First-principles data

## SrCa3N4H2 [P1, no. 1]
BEEF-vdW results
formation energy per atom: -0.59 eV/atom